First-principles data

According to DFT (r2SCAN), AuPt₄La₂Ge₃ (P4̄m2) has a ħω_p (intraband, unscreened) of 4.27 eV, a minimum principal-axis bare plasma energy ħω_p,min of 2.79 eV, a lowest plasmon energy of 13.15 eV, a plasmonic FOM (−Re ε/Im ε) at 633 nm of 0.11, a total solar absorptance of an opaque surface of 43 % and a visible light transmission (VLT) through a 10 nm film of 32 %.
According to DFT (r2SCAN), Ru₅TaSc₄ (P4/mmm) has a ħω_p (intraband, unscreened) of 5.75 eV, a minimum principal-axis bare plasma energy ħω_p,min of 4.87 eV, a lowest plasmon energy of 11.68 eV, a total solar absorptance of an opaque surface of 44 %, a visible light transmission (VLT) through a 10 nm film of 28 % and a spectral extent of optical hyperbolicity of 0.00 eV.
According to DFT (r2SCAN), Ir₅Th (P6/mmm) has a ħω_p (intraband, unscreened) of 4.95 eV, a minimum principal-axis bare plasma energy ħω_p,min of 4.43 eV, a lowest plasmon energy of 10.70 eV, a plasmonic FOM (−Re ε/Im ε) at 633 nm of 0.67, a total solar absorptance of an opaque surface of 31 % and a visible light transmission (VLT) through a 10 nm film of 21 %.
At the DFT (r2SCAN) level, Zn₂Au₂Ba (I4/mmm) shows a ħω_p (intraband, unscreened) of 5.25 eV, a minimum principal-axis bare plasma energy ħω_p,min of 4.21 eV, a lowest plasmon energy of 8.26 eV, a plasmonic FOM (−Re ε/Im ε) at 633 nm of 0.48, a total solar absorptance of an opaque surface of 32 % and a visible light transmission (VLT) through a 10 nm film of 28 %.
At the DFT (r2SCAN) level, HoPtAl (Pnma) shows a ħω_p (intraband, unscreened) of 3.67 eV, a minimum principal-axis bare plasma energy ħω_p,min of 2.92 eV, a lowest plasmon energy of 15.38 eV, a plasmonic FOM (−Re ε/Im ε) at 633 nm of 0.20, a total solar absorptance of an opaque surface of 42 % and a visible light transmission (VLT) through a 10 nm film of 31 %.
According to DFT (r2SCAN), SnAgPdCa (F4̄3m) has a ħω_p (intraband, unscreened) of 5.72 eV, a lowest plasmon energy of 12.08 eV, a plasmonic FOM (−Re ε/Im ε) at 633 nm of 0.11, a total solar absorptance of an opaque surface of 38 %, a visible light transmission (VLT) through a 10 nm film of 27 % and a ⟨ε2^inter⟩ (800–2500 nm) of 12.
At the r2SCAN+U level, CuPdRh2O6 (Cmmm) shows a ħω_p (intraband, unscreened) of 1.59 eV, a minimum principal-axis bare plasma energy ħω_p,min of 0.73 eV, a lowest plasmon energy of 9.55 eV, a total solar absorptance of an opaque surface of 66 %, a visible light transmission (VLT) through a 10 nm film of 51 % and a spectral extent of optical hyperbolicity of 0.00 eV.
According to DFT (r2SCAN), Ga₂MgSc (P4/mmm) has a ħω_p (intraband, unscreened) of 5.49 eV, a lowest plasmon energy of 14.18 eV, a total solar absorptance of an opaque surface of 38 %, a visible light transmission (VLT) through a 10 nm film of 13 %, a spectral extent of optical hyperbolicity of 0.00 eV and a ⟨ε2^inter⟩ (800–2500 nm) of 20.
At the r2SCAN+rVV10 level, Cu₂Bi₂CaO₄Se₂ (I4/mmm) shows a ħω_p (intraband, unscreened) of 2.68 eV, a minimum principal-axis bare plasma energy ħω_p,min of 1.20 eV, a lowest plasmon energy of 1.53 eV, a width of the transparency window above the plasmon of 0.00 eV, a total solar absorptance of an opaque surface of 71 % and a visible light transmission (VLT) through a 10 nm film of 81 %.
At the DFT (r2SCAN) level, RhCa₂Si₂ (C2/m) shows a ħω_p (intraband, unscreened) of 2.93 eV, a minimum principal-axis bare plasma energy ħω_p,min of 1.89 eV, a lowest plasmon energy of 14.93 eV, a total solar absorptance of an opaque surface of 52 %, a visible light transmission (VLT) through a 10 nm film of 32 % and a spectral extent of optical hyperbolicity of 0.00 eV.
At the DFT (r2SCAN) level, Zn₆Ca₂Ba (P6/mmm) shows a ħω_p (intraband, unscreened) of 4.90 eV, a minimum principal-axis bare plasma energy ħω_p,min of 4.72 eV, a lowest plasmon energy of 10.27 eV, a plasmonic FOM (−Re ε/Im ε) at 633 nm of 1.8, a total solar absorptance of an opaque surface of 26 % and a visible light transmission (VLT) through a 10 nm film of 48 %.
At the DFT (r2SCAN) level, FeYSb₂ (P4/nmm) shows a ħω_p (intraband, unscreened) of 4.30 eV, a minimum principal-axis bare plasma energy ħω_p,min of 1.55 eV, a lowest plasmon energy of 15.50 eV, a total solar absorptance of an opaque surface of 47 %, a visible light transmission (VLT) through a 10 nm film of 31 % and a spectral extent of optical hyperbolicity of 0.00 eV.